Calculated properties

[RPBE ΔSCF on r2SCAN+rVV10 geometries] bare Ir(111), surface Ir atom (bonded to 9 Ir, and to P of the adsorbate; 0.1 Å above the adsorbate-free surface's top heavy atom) beside intact adsorbed PH3, coverage 0.98 per nm² (remark: its lab check passed, but had no case like this; at best metastable, as a reacted form is lower): Ir 4f7/2 core-level binding energy relative to EF (calibrated against one experimental peak) = 60.71 eV, ΔBE(Ir 4f7/2) vs. the substrate peak = -0.10 eV